Computed values

Within SevenNet-0 (machine-learned potential), tetragonal Ni₁₂AlGeSi₂ (#139) is found to have a G_H of 52.52 GPa, a Hill Young's modulus E_H of 143.7 GPa, a largest normal-mode wavenumber at the simulation cell's Brillouin-zone center of 300.2 cm-1, a ΔH_mix relative to Ni₆GeSi (P4/mmm) and Ni₆AlSi (P4/mmm) of -3.723 meV/atom, a Poisson's ratio (Voigt–Reuss–Hill average) of 0.368 and a longitudinal wave velocity of the polycrystalline aggregate of 5.557 km/s. monoclinic InGaAl₂N₄ (#6) was studied in GGA-PBE, where its G_H equals 92.90 GPa, its Hill Young's modulus E_H equals 235.0 GPa, its ΔH_mix relative to GaAlN₂ (Pmn21) and InAlN₂ (Pmn21) equals 20.52 meV/atom, its Poisson's ratio (Voigt–Reuss–Hill average) equals 0.265, its empirical Vickers hardness estimate equals 14.03 GPa and its longitudinal wave velocity of the polycrystalline aggregate equals 7.594 km/s. trigonal Co₃Ag₃Cu₃In₂Pd (#156) was studied in MACE-MPA-0 (machine-learned potential), where its G_H equals 28.11 GPa, its Hill Young's modulus E_H equals 76.52 GPa, its elastic stiffness c11 equals 134.4 GPa, its elastic stiffness c12 equals 76.33 GPa, its elastic stiffness c13 equals 63.44 GPa and its elastic stiffness c33 equals 150.2 GPa. Within PET-MAD-S 1.6 (machine-learned potential), orthorhombic TaW₂MoP₄ (#25) is found to have a G_H of 117.9 GPa, a Hill Young's modulus E_H of 298.9 GPa and a Poisson's ratio (Voigt–Reuss–Hill average) of 0.268. HfZr3N4 (Pm-3m) was studied in PET-OMat-S (machine-learned potential), where its G_H equals 131.0 GPa, its Hill Young's modulus E_H equals 333.2 GPa, its largest normal-mode wavenumber at the simulation cell's Brillouin-zone center equals 474.2 cm-1, its ΔH_mix relative to ZrN (Fm-3m) and HfN (Fm-3m) equals 0.959 meV/atom, its Poisson's ratio (Voigt–Reuss–Hill average) equals 0.272 and its longitudinal wave velocity of the polycrystalline aggregate equals 6.899 km/s. Within rVV10, SnGeSeS (Pm) is found to have a G_H of 16.36 GPa, a Hill Young's modulus E_H of 41.48 GPa and a Poisson's ratio (Voigt–Reuss–Hill average) of 0.267. monoclinic Ga₂Al₂AsSb₃ (#6) was studied in PET-MAD-S 1.6+D3(BJ) (machine-learned potential), where its G_H equals 31.90 GPa, its Hill Young's modulus E_H equals 80.61 GPa, its Poisson's ratio (Voigt–Reuss–Hill average) equals 0.263 and its empirical Vickers hardness estimate equals 4.817 GPa. half-Heusler TiNiSi was studied in PET-OMat-S (machine-learned potential), where its G_H equals 90.04 GPa, its Hill Young's modulus E_H equals 222.2 GPa, its elastic stiffness c11 equals 256.4 GPa, its elastic stiffness c12 equals 80.34 GPa, its elastic stiffness c44 equals 91.41 GPa and its Poisson's ratio (Voigt–Reuss–Hill average) equals 0.234. Within EAM (force field), cubic Mo₆AlPt (#200) is found to have a G_H of 103.4 GPa, a Hill Young's modulus E_H of 269.9 GPa, a largest normal-mode wavenumber at the simulation cell's Brillouin-zone center of 332.5 cm-1, a ΔH_mix relative to Mo₃Al (Pm-3n) and Mo₃Pt (Pm-3n) of 3.059 meV/atom, a Poisson's ratio (Voigt–Reuss–Hill average) of 0.305 and a longitudinal wave velocity of the polycrystalline aggregate of 6.014 km/s. Within PET-OMat-S (machine-learned potential), Fe6CoPtPd2Ni2 (Cm) is found to have a G_H of 73.12 GPa, a Hill Young's modulus E_H of 189.4 GPa, a largest normal-mode wavenumber at the simulation cell's Brillouin-zone center of 270.9 cm-1, a ΔH_mix relative to Fe₃PtPdNi (Amm2) and Fe₃CoPdNi (Amm2) of 3.991 meV/atom, a Poisson's ratio (Voigt–Reuss–Hill average) of 0.295 and a longitudinal wave velocity of the polycrystalline aggregate of 4.993 km/s. chalcopyrite silver gallium telluride was studied in PET-OMAD-S (machine-learned potential), where its G_H equals 17.34 GPa, its Hill Young's modulus E_H equals 46.21 GPa, its elastic stiffness c11 equals 61.95 GPa, its elastic stiffness c12 equals 39.59 GPa, its elastic stiffness c13 equals 38.43 GPa and its elastic stiffness c33 equals 57.88 GPa. Within GGA-PBEsol, trigonal MgGeN₂ (magnesium germanium nitride) (#156) is found to have a G_H of 70.94 GPa, a Hill Young's modulus E_H of 182.1 GPa, an elastic stiffness c11 of 254.1 GPa, an elastic stiffness c12 of 99.90 GPa, an elastic stiffness c13 of 69.88 GPa and an elastic stiffness c33 of 275.2 GPa. Within MACE-MPA-0+D3(BJ) (machine-learned potential), BiSbI6 (R3) is found to have a G_H of 6.56 GPa, a Hill Young's modulus E_H of 15.94 GPa, an elastic stiffness c11 of 20.22 GPa, an elastic stiffness c12 of 4.35 GPa, an elastic stiffness c13 of 4.74 GPa and an elastic stiffness c33 of 16.03 GPa. orthorhombic MnCoB₄ (#25) was studied in PET-OMat-S (machine-learned potential), where its G_H equals 163.2 GPa, its Hill Young's modulus E_H equals 408.9 GPa, its Poisson's ratio (Voigt–Reuss–Hill average) equals 0.253, its longitudinal wave velocity of the polycrystalline aggregate equals 9.364 km/s, its polycrystalline shear wave velocity equals 5.385 km/s and its elastic Debye temperature θ_D equals 900.6 K. triclinic SnGeSi₈ (#1) was studied in PET-OMAD-S (machine-learned potential), where its G_H equals 43.77 GPa, its Hill Young's modulus E_H equals 110.8 GPa, its largest normal-mode wavenumber at the simulation cell's Brillouin-zone center equals 487.0 cm-1, its ΔH_mix relative to GeSi₄ (C2) and SnSi₄ (C2) equals 3.362 meV/atom, its Poisson's ratio (Voigt–Reuss–Hill average) equals 0.266 and its empirical Vickers hardness estimate equals 6.609 GPa. Al12AgAu3 (Im-3m) was studied in EAM (force field), where its G_H equals 24.37 GPa, its Hill Young's modulus E_H equals 67.10 GPa, its largest normal-mode wavenumber at the simulation cell's Brillouin-zone center equals 265.2 cm-1, its ΔH_mix relative to Al₃Ag (Pm-3m) and Al₃Au (Pm-3m) equals -1.900 meV/atom, its Poisson's ratio (Voigt–Reuss–Hill average) equals 0.377 and its longitudinal wave velocity of the polycrystalline aggregate equals 4.419 km/s. Within rigid-ion Morse (force field), rhombohedral Mg₂Zn₂Sn₃GeO₁₂ (#146) is found to have a G_H of 67.64 GPa, a Hill Young's modulus E_H of 177.6 GPa, an elastic stiffness c11 of 305.8 GPa, an elastic stiffness c12 of 124.7 GPa, an elastic stiffness c13 of 83.27 GPa and an elastic stiffness c33 of 244.6 GPa. orthorhombic TaNbWP₃ (#38) was studied in SevenNet-0 (machine-learned potential), where its G_H equals 67.46 GPa, its Hill Young's modulus E_H equals 181.8 GPa, its largest normal-mode wavenumber at the simulation cell's Brillouin-zone center equals 367.1 cm-1, its Poisson's ratio (Voigt–Reuss–Hill average) equals 0.347, its longitudinal wave velocity of the polycrystalline aggregate equals 5.404 km/s and its polycrystalline shear wave velocity equals 2.614 km/s. Within PET-OMat-S (machine-learned potential), monoclinic HfNiGeSi (#11) is found to have a G_H of 34.46 GPa, a Hill Young's modulus E_H of 94.85 GPa, a Poisson's ratio (Voigt–Reuss–Hill average) of 0.376, a longitudinal wave velocity of the polycrystalline aggregate of 4.532 km/s, a polycrystalline shear wave velocity of 2.018 km/s and an elastic Debye temperature θ_D of 265.9 K. cubic Al₃GaSb₄ (#215) was studied in PET-OMAD-S (machine-learned potential), where its G_H equals 28.60 GPa, its Hill Young's modulus E_H equals 71.37 GPa, its elastic stiffness c11 equals 73.23 GPa, its elastic stiffness c12 equals 34.07 GPa and its elastic stiffness c44 equals 36.87 GPa. Within PET-OMat-S (machine-learned potential), monoclinic Pd₂PtNi₃Ge₂Si (#6) is found to have a G_H of 45.62 GPa, a Hill Young's modulus E_H of 125.3 GPa, a largest normal-mode wavenumber at the simulation cell's Brillouin-zone center of 392.1 cm-1, a ΔH_mix relative to Pt₃Ni₃Ge₂Si (Pm) and Pd₃Ni₃Ge₂Si (Pm) of -10.79 meV/atom, a Poisson's ratio (Voigt–Reuss–Hill average) of 0.373 and a longitudinal wave velocity of the polycrystalline aggregate of 4.696 km/s. Within PET-MAD-S 1.6 (machine-learned potential), Ga2Al3PAs4 (I-4m2) is found to have a G_H of 41.14 GPa, a Hill Young's modulus E_H of 102.8 GPa, an elastic stiffness c11 of 130.9 GPa, an elastic stiffness c12 of 23.94 GPa, an elastic stiffness c13 of 49.91 GPa and an elastic stiffness c33 of 104.8 GPa. trigonal Pb₃SSeTe (#156) was studied in PET-OMAD-S (machine-learned potential), where its G_H equals 23.15 GPa, its Hill Young's modulus E_H equals 59.80 GPa, its elastic stiffness c11 equals 77.46 GPa, its elastic stiffness c12 equals 25.93 GPa, its elastic stiffness c13 equals 40.12 GPa and its elastic stiffness c33 equals 62.64 GPa. monoclinic Mg₂SnSiN₄ (#7) was studied in PET-OMat-S (machine-learned potential), where its G_H equals 77.24 GPa, its Hill Young's modulus E_H equals 195.4 GPa, its largest normal-mode wavenumber at the simulation cell's Brillouin-zone center equals 810.3 cm-1, its Poisson's ratio (Voigt–Reuss–Hill average) equals 0.265, its longitudinal wave velocity of the polycrystalline aggregate equals 7.616 km/s and its polycrystalline shear wave velocity equals 4.305 km/s. tetragonal K₅Sr₂As₃ (#139) was studied in GGA-PBEsol, where its G_H equals 12.00 GPa, its Hill Young's modulus E_H equals 30.10 GPa, its elastic stiffness c11 equals 37.36 GPa, its elastic stiffness c12 equals 16.42 GPa and its elastic stiffness c13 equals 11.36 GPa. Hf4Zr2TiIrSi8 (Pm) was studied in PET-OMat-S (machine-learned potential), where its G_H equals 77.17 GPa, its Hill Young's modulus E_H equals 197.6 GPa, its largest normal-mode wavenumber at the simulation cell's Brillouin-zone center equals 413.7 cm-1, its ΔH_mix relative to Hf₄Ti₃IrSi₈ (Pm) and Hf₄Zr₃IrSi₈ (Pm) equals 7.097 meV/atom, its Poisson's ratio (Voigt–Reuss–Hill average) equals 0.281 and its longitudinal wave velocity of the polycrystalline aggregate equals 5.453 km/s. Within rigid-ion Morse (force field), rhombohedral ZnSiO₃ (zinc metasilicate) (#161) is found to have a G_H of 74.81 GPa, a Hill Young's modulus E_H of 198.3 GPa, an elastic stiffness c11 of 406.2 GPa, an elastic stiffness c12 of 166.6 GPa, an elastic stiffness c13 of 73.14 GPa and an elastic stiffness c33 of 308.9 GPa. Within MACE-MPA-0 (machine-learned potential), orthorhombic Sc₂HfZrCo₄In₂ (#38) is found to have a G_H of 39.71 GPa, a Hill Young's modulus E_H of 105.4 GPa, a largest normal-mode wavenumber at the simulation cell's Brillouin-zone center of 207.0 cm-1 and a ΔH_mix relative to ScZrCo₂In (Cmmm) and ScHfCo₂In (Cmmm) of 1.484 meV/atom. alpha-alumina was studied in r2SCAN+rVV10, where its G_H equals 166.9 GPa, its Hill Young's modulus E_H equals 412.3 GPa, its elastic stiffness c11 equals 504.6 GPa, its elastic stiffness c12 equals 164.9 GPa, its elastic stiffness c13 equals 122.6 GPa and its elastic stiffness c33 equals 507.7 GPa. Measurements on it find a shear modulus of 162 GPa (α (corundum), ceramic, 99.9% pure), a Young's modulus of 400 GPa (corundum, ceramic, sintered), a C11 of 496 GPa (α, single crystal), a C12 of 163.6 GPa (sapphire, single crystal, 298 K, resonance), a C13 of 110.9 GPa (α) and a C33 of 501 GPa (corundum, 298 K). monoclinic Ga₂Al₂SnO₈ (#12) was studied in GGA-PBE, where its G_H equals 75.91 GPa, its Hill Young's modulus E_H equals 194.5 GPa and its Poisson's ratio (Voigt–Reuss–Hill average) equals 0.281. rhombohedral Li₂BiAsO₆ (#146) was studied in GGA-PBE, where its G_H equals 26.17 GPa, its Hill Young's modulus E_H equals 68.74 GPa, its largest normal-mode wavenumber at the simulation cell's Brillouin-zone center equals 614.4 cm-1 and its Poisson's ratio (Voigt–Reuss–Hill average) equals 0.313. Within PET-OMAD-S (machine-learned potential), MgCd3S2Te2 (R3m) is found to have a G_H of 14.48 GPa, a Hill Young's modulus E_H of 39.38 GPa, an elastic stiffness c11 of 69.62 GPa, an elastic stiffness c12 of 36.41 GPa, an elastic stiffness c13 of 32.97 GPa and an elastic stiffness c33 of 77.15 GPa.